According to r²SCAN+rVV10, the reaction N-H* + Si(OEt)4 → N-Si(OEt)3* + EtOH (first ligand exchange) on β-Si$_3$N$_4$(0001) surface with 6.0 NH$_2$/nm² and 6.0 NH/nm² (in-plane supercell area 1.50 nm²) (remark: this method missed its lab check on barriers; a higher saddle may lie on the way) has an activation energy with respect to the adsorbed reactant of 1.21 eV, an energy of the transition state above the separated reactants of 0.36 eV, a backward barrier from the adsorbed products of 0.79 eV and an energetic span δE, max(E$_j$ − E$_i$) with state j after state i, desorption included of 1.21 eV.
At the transition-state theory on r²SCAN+rVV10 level, the reaction Hf(NEtMe)4 → HfC12H32N4(H)* (in which the surface's O-H bond parts, with what it took from the surface in brackets; Hf(NEtMe)4 = tetrakis(ethylmethylamido)hafnium) at a full inhibitor layer of butanethiol (bound by BuSH + OH* → C4H9S* + H2O; 3.3 per nm²) on amorphous HfO$_2$ with 6.7 OH/nm² (supercell area 1.19 nm², p$_{gas}$ = 10 Pa) (remark: not checked against measurements; from a constrained structure, not a true saddle; one patch of a glass that a learned potential made; the top may be a constrained point on the way into the layer; with estimated vibrations) shows an activation energy of the reaction from the adsorbed state, from the local Arrhenius slope at 250 °C of 0.48 eV, a log10(A / s⁻¹) for the reaction from the adsorbed state at 250 °C of 9.4, a common logarithm of the forward reaction rate coefficient (per second, from the adsorbed state) at 250 °C of 4.8, a log10 of the rate constant of the reverse reaction in s⁻¹ at 250 °C of 1.6 and a lg(r$_f$ / s⁻¹) per site, reverse reaction excluded, T = 250 °C of -4.5.
According to r2SCAN meta-GGA, the recoil ejection of F from the surface of initially bare W(110), then modified (added F: 7.1 per nm²) (kick along the outward normal to the F atom, which has 2 F-W bonds to the surface and is outermost, 0.85 nm² cell at 0 K) (remark: this method missed its lab check on differences between elements' cohesive energies) has an energy required to fully detach neutral F without re-optimisation of any atomic positions of 5.27 eV.
At the r²SCAN+rVV10 level, the clean Au(100) surface after uptake of 11.9 Br atoms/nm² (1.34 nm² slab cell) (remark: a rebuilt layer, which a real surface needn't reach) shows a number of severed backbonds in the slab cell of 36.
At the r²SCAN+rVV10 on rescaled r²SCAN geometries level, boron hopping between interstitial positions in titanium monosilicide (Pnma, orthorhombic) (remark: not checked against measurements) shows an activation energy for migration along [010] neglecting zero-point energy of 1.75 eV and a diffusion barrier along [010] with r2SCAN zero-point correction of 1.74 eV.
At the DFT (PBEsol) level, the square-microfaceted, densely packed step (type A) on the (111) surface, terminated by N atoms, of titanium mononitride (Fm$\bar{3}$m, cubic) (stepped (113) surface, 4.3 Å terraces separated by unreconstructed monolayer-high steps, edge termination favored by PBEsol at the middle of the chemical potential range, least coordinated site N with 3 neighbors, 0.33 N atoms per period short of the bulk-plus-terrace count, evaluated for the N atom having 3 neighbors in a 2.53 Å radius) shows a z − z$_{bulk}$ (z along the outward normal of the vicinal surface) of -0.19 angstrom and a mean bond strain with respect to the bulk crystal of -8.8 %.
According to ωB97X-D3(BJ), the transition state of the gas-phase ligand metathesis of MoO$_2$Br$_2$ with Al(CH$_3$)$_3$ yielding MoO$_2$(CH$_3$)Br and Al(CH$_3$)$_2$Br (S = 0 pathway) has a r_Mo–Br (breaking bond) of 2.37 angstrom, a Mo–Br Mayer BO (bond being broken) of 1.11, a r_Al–C (breaking bond) of 2.00 angstrom, an Al–C Mayer BO (bond being broken) of 0.90, a forming Mo–C bond length of 3.12 angstrom and a Mayer bond order (MBO) of the Mo–C bond being formed of 0.18.
According to transition-state theory on rev-vdW-DF2//r²SCAN+rVV10 (no better than guessing on published processes), the initial uptake of Hf(NO3)4 after the inhibitor (dimethylamino)trimethylsilane (100 Pa; a full layer wherever it stays) on clean Cu(111) vs. amorphous SiO$_2$ with 4.1 OH/nm² (P$_{prec}$ = 10 Pa) (remark: this method missed its lab check on sticking probabilities; first steps on ideal surfaces, not a film's selectivity; one patch of a glass that a learned potential made; the slab has a lower form; this approach missed its lab check on selectivity; uptake on Cu(111) may be too high; uptake on SiO2 may be too high) has a log10(R_Cu(111)/R_SiO$_2$) for uptake at 150 °C of 25.8 and a log10(R_Cu(111)/R_SiO$_2$) for uptake at 250 °C of 22.0.
At the HSE06 on r²SCAN+rVV10 geometries level, Si_Al at the 180° domain wall parallel to (10$\bar{1}$0) in hexagonal wurtzite AlN (IDB* zigzag wall, q = +1, 185 Å² of wall per defect) (remark: not checked against measurements; uncorrected for its images' field, which can attract the wall) shows an E$_b$ to the domain wall (positive if attractive) of 0.097 eV and an absolute value of the defect energy difference between the two domains of 0.000 eV.
At the DFT (PBEsol) level, a TiO$_2$/ZrO$_2$ superlattice (rutile phase, (110) stacking) (layers alternately 1 and 1 cation planes thick, stress-free, Pc space group) (remark: not checked against measurements) shows a calculated E$_{gap}$ of 2.39 eV.
At the r²SCAN+rVV10 level, adsorbed AsH$_3$ on 4H-SiC(0001):H with every surface Si site bearing one H (1.02 intact molecules per nm²) shows a shortest nonbonded distance from As of the adsorbed species to H of the substrate surface of 2.95 angstrom and a largest As-H bond length change upon adsorption of 0.002 angstrom.
At the ωB97M-V//ωB97X-D3(BJ) level, gaseous SiF3(OMe) (name: trifluoro(methoxy)silane) (remark: not checked against measurements) shows a vertical ionization energy of 12.09 eV and an IE_ad of 11.14 eV.
At the r²SCAN+rVV10 on r²SCAN geometries level, an Mo atom inserted into amorphous Al$_2$O$_3$ (q = +3, E$_F$ = E$_g$/2 above the VBM, average of the lowest-energy sites of all cells) (remark: not checked against measurements; a learned potential made the glass; the glass settled further in some cells) shows an incorporation energy with respect to bulk Mo of 2.07 eV and an insertion energy relative to an isolated Mo atom of -3.92 eV.
At the HSE06 on r²SCAN+rVV10 geometries level, Y/F co-substituted TiO$_2$ (α-PbO$_2$ type, 8 f.u., 1 Y replacing Ti and 1 F replacing O) (energetically preferred among sampled configurations, mechanically free, P1 structure) (remark: not checked against measurements; the α-PbO2-type cell is partly reconstructed; the α-PbO2-type cell's phonons weren't tested) shows a calculated E$_{gap}$ of 4.29 eV.
At the r²SCAN on r²SCAN+rVV10 geometries level, the reaction Ta-O + H2 → Ta-H + H-O of one molecule with one Ta-O bond in amorphous Ta2O5 (lowest found in a search over such bonds) (remark: the same calculation in r2SCAN+rVV10 missed its lab check on reaction energies; a learned potential made the glass; the search is unsure in glasses with a metal; reducing the cations instead may be far more favourable; the attacked bond doesn't fully break) shows a Δ$_r$E relative to the infinitely separated molecule and glass, negative if exoergic of 0.29 eV.
According to r²SCAN+rVV10//rev-vdW-DF2, the conversion of adsorbed CHCHCCHO and adsorbed oxygen into adsorbed CHCHCCO and adsorbed OH on Ru(10$\bar{1}$5) (remark: not checked against measurements) has a Δ$_r$E for separately adsorbed species of 0.32 eV.
According to ωB97M-V//ωB97X-D3(BJ), the gas-phase dissociative ionization e⁻ + Zr(OEt)4 → Zr(OEt)3 + OEt⁺ (rearranged) + 2 e⁻ (remark: not checked against measurements) has a thermochemical threshold at 0 K of 11.08 eV.
At the r2SCAN meta-GGA level, Sb replacing Si at the (101) twin boundary in NiSi with the MnP structure (one Si atom replaced by solute per 1.01 nm² of GB, 3.2 Å from the boundary plane) (remark: not checked against measurements) shows a solute binding energy relative to a substitutional site in bulk NiSi, negative if bound of -0.25 eV.
At the DFT (PBEsol) level, Hf$_{0.5}$Zr$_{0.5}$O$_2$ (polar orthorhombic Pca2₁) doped with Ba on 3.12% of the cation sublattice and charge-balanced by vacancies on 1.56% of O sites (film orientation (111), biaxial strain -2%, alloy model: one Zr$_{16}$Hf$_{15}$BaO$_{63}$ SQS, domain state: single, tensor axes: 1 = long axis, 3 = P direction from the fluorite reference) (remark: not checked against measurements) shows an elastic stiffness constant C$_{11}$ of 398 GPa, an elastic stiffness constant C$_{22}$ of 360 GPa, an elastic stiffness constant C$_{33}$ of 349 GPa, an elastic stiffness constant C$_{23}$ of 121 GPa, an elastic stiffness constant C$_{13}$ of 128 GPa and an elastic stiffness constant C$_{12}$ of 161 GPa.
According to transition-state theory on r²SCAN+rVV10, the reaction CH3* + H* → CH4(g) (recombinative desorption) at two neighbouring top atoms (Ga-CH3 and Ga-H) on otherwise H-terminated GaN(0001) with one Sc atom substituted at the nearest equivalent top-layer site not bonded to the reaction site (three-quarters of the surface atoms H-terminated, A = 1.05 nm² per cell) (remark: this method missed its lab check on barriers; the surface rearranged as it relaxed) has a log10 of k in 1/s for the activated step at a temperature of 700 °C of -5.3, a log10 of k in 1/s for the activated step at a temperature of 900 °C of -2.2 and a log10 of k in 1/s for the activated step at a temperature of 1100 °C of 0.1.
At the HSE06 on r²SCAN geometries level, an In atom (bonded to 5 O; to 6 O without the defect; 2.22 Å from the defect) at an O vacancy (charge +2; the missing O was bonded to 1 In, 1 Ga and 2 Zn; nearest metals In at 2.2 Å, Ga at 2.4 Å, Zn at 2.4 Å, Zn at 2.5 Å and In at 3.6 Å) in a-InGaZnO$_4$ model prepared by cooling at 270 K/ps (remark: such values missed their lab check, which had only other elements; a learned potential made the glass; the sign means little, as η is near 1) shows a C_Q(¹¹⁵In) of -212 MHz.
At the rev-vdW-DF2 on r²SCAN+rVV10 geometries level, one Sc atom on free-standing monolayer h-BN with a six-atom hole (one ring) (remark: the same calculation in r2SCAN+rVV10 missed its lab check) shows a binding strength at the deepest site, measured from the isolated atom (positive if bound) of 7.13 eV and an energy of the most strongly bound site measured from the adatom state on the pristine sheet of -6.60 eV.
At the HSE06 hybrid DFT level, sodium hopping between interstitial positions in rutile stannic oxide (P4$_2$/mnm, tetragonal) (path: the lowest for long-range travel along one line, charge +1) (remark: not checked against measurements) shows an E$_{mig}$ of 0.24 eV, a migration volume (positive if pressure raises the barrier) of 1.0 Å^3, a strain derivative of the migration barrier for biaxial strain in the (001) plane (tensile positive) of -28 meV/% and a strain coefficient of the migration energy under uniaxial tension along [100] of -6 meV/%.
According to r2SCAN meta-GGA, an interstitial La atom in amorphous hydrogenated silicon carbonitride, a-SiCN:H, containing 39 at.% H (ground-state site in each structural model, averaged over models) (remark: not checked against measurements; the glass is a bond-switching model) has a (+3/+1) level relative to the valence band maximum of 0.47 eV and a (+1/0) level relative to the valence band maximum of 2.65 eV.
At the transition-state theory on rev-vdW-DF2//r²SCAN+rVV10 level, the reaction O-H* + TiI4 → O-TiI3* + HI (first ligand exchange) on (101)-oriented alpha-cristobalite SiO$_2$ with a silanol number of 4.9 OH/nm2 (all single silanols) (A$_{cell}$ = 1.63 nm²) (remark: r2SCAN+rVV10 missed its lab check on barriers) shows a log10 of the gas-surface reaction rate per available site (s⁻¹) at a reactant partial pressure of 1 Torr and 100 °C of -0.4, a log10 of the gas-surface reaction rate per available site (s⁻¹) at a reactant partial pressure of 1 Torr and 200 °C of -0.6, a log10 of the gas-surface reaction rate per available site (s⁻¹) at a reactant partial pressure of 1 Torr and 300 °C of -0.6, a log10 of the gas-surface reaction rate per available site (s⁻¹) at a reactant partial pressure of 1 Torr and 400 °C of -0.7, a log10 of the rate constant (s⁻¹) for reaction from the adsorbed state at 100 °C of 5.2 and a log10 of the rate constant (s⁻¹) for reaction from the adsorbed state at 200 °C of 6.7.
At the r²SCAN+rVV10 on r²SCAN geometries level, the recoil ejection of H from the surface of initially clean Cu(111) surface with H at a coverage of 4.6 × 10¹⁴ cm⁻² (T = 0 K, cell area A = 0.66 nm², outward recoil ⊥ surface, outermost H bound to 3 substrate Cu atoms) (remark: the same calculation in r2SCAN missed its lab check on differences between elements' cohesive energies) shows an energy required to fully detach neutral H without re-optimisation of any atomic positions of 2.74 eV.
According to optB88-vdW//rev-vdW-DF2, the reaction AlH(dmap)* → AlH* + dmap* on Al/Ni-terminated NiAl(110) (dmap: 1-dimethylamino-2-propoxide) (remark: this method puts whole depositions too far uphill) has a Δ$_r$E for separately adsorbed species of 0.91 eV.
According to HISS, near-interfacial V_O defect with one N atom added, a-SiO$_2$ on a-InGaZnO$_4$ (a-SiO$_2$ side of interface 1, d = 0.3 Å) (remark: one site in one model; not checked against measurements) has a binding energy of N relative to a free N atom (positive if bound), charge state 0 before and after binding of 5.06 eV.
At the r2SCAN meta-GGA level, a Zn atom (with a share of the trapped electrons; neighbours O at 1.94 and 2.00 Å; nearest metal Zn at 2.43 Å; 2.22 Å from the defect) at an O vacancy holding one H (charge -1; as H on metal; the missing O was bonded to 4 Zn; nearest metals Zn at 1.7 Å, Zn at 2.1 Å, Zn at 2.2 Å, Zn at 2.7 Å and Ga at 3.1 Å) in amorphous Ga-Zn-O with Ga:Zn = 1:5 (remark: such values missed their lab check; a learned potential made the glass; it may ionize in a larger cell; metals trap two of the electrons, and in HSE06 such forms are almost never as stable as charge +1) shows a QCC C_Q for Zn-67 of 40.2 MHz and a η$_Q$ of 0.33.
According to DFT (PBEsol), a nickel dopant on an aluminum site in alpha-aluminium oxide (net charge: -1, number of unpaired electrons: 2) has a minimum principal value of the onsite force-constant tensor Φ$_{ii}$ of the nickel atom of 14.8 eV/Å², a middle eigenvalue of the on-site force-constant matrix of Ni of 17.9 eV/Å² and a Ni self-force constant along the stiffest principal axis of 17.9 eV/Å².
At the CCSD(T)//PBE0-D3(BJ) level, the gas-phase reaction [ZnCl(SMe)]2 → 2 ZnCl(SMe) (remark: not checked against measurements) shows a reaction enthalpy for dissociation at 298 K of 133.1 kJ mol⁻¹.
At the PBE0-D3(BJ)//ωB97X-D3(BJ) level, the gas-phase dissociative ionization e⁻ + SnH3(OiPr) → SnH3⁺ + OiPr + 2 e⁻ (remark: not checked against measurements) shows a thermochemical threshold at 0 K of 10.78 eV.